Q: What does DFT-PBEsol give for Ba₂Cu₂PSb (P-6m2, #187) (ε_biax = +2% in the (0001) plane)?
A: The out-of-plane strain normal to (0001) is -1.984 %.

Task: estimate the DFT-r2SCAN result for Si₅C₇ (Amm2, #38) (remark: doubtful: it includes the strain energy of another functional's geometry).
Answer: ΔEf 0.7 eV/atom

Q: What does DFT-PBE give for GeSiC2 (P-4m2) (-1.5% biaxial strain in the (001) plane)?
A: The harmonic mean of the directional hole effective masses is 0.411 m0, the energy relative to the unstrained structure is 6.166 meV/atom and the mean in-plane stress (negative in compression) is -5.998 GPa.

Task: estimate the DFT (LDA) result for a sheet of H4MgCdO4 (+4% biaxial strain in its plane).
Answer: ionization potential (IP) 4.6 eV

Task: estimate the DFT-PBE result for K₂Cu₂Cl₃Br₃ (Cm, #8).
Answer: electronic density of states near the Fermi level (within about 0.2 eV) 0.583 states/eV per atom

Q: What does PBE+U give for Na₄MnAuO₅ (Cmcm, #63)?
A: The largest on-site spin moment is 3.740 μB.

Q: What does DFT-PBE give for BeAu₄Se₆ (R-3m, #166)?
A: The electronic density of states near the Fermi level (within about 0.4 eV) is 0.342 states/eV per atom.

Q: What does DFT-PBE give for rutile MgF₂ (ε_biax = -1% in the (001) plane)?
A: The energy relative to the unstrained structure is 1.638 meV/atom and the mean in-plane stress (negative in compression) is -1.823 GPa.

Task: estimate the HSE06@PBE result for Ga₅AlAs₆ (Pm, #6) (in the unit cell of Ga₅AlP₆).
Answer: computed band gap 1.8 eV

Q: What does GW (G₀W₀@PBEsol) give for GaB₂N₃ (Imm2, #44) (ε_biax = -1.6% in the (001) plane)?
A: The computed band gap is 4.0 eV.

Q: What does PW91 give for Re₂MoO₉ (Cmmm, #65)?
A: The ΔEf is -1.8 eV/atom.

Q: What does DFT-PBEsol give for Mo₆PtAl (Pm-3, #200) (-3% axial strain in the [110] direction)?
A: The V/N is 15 Å³/atom.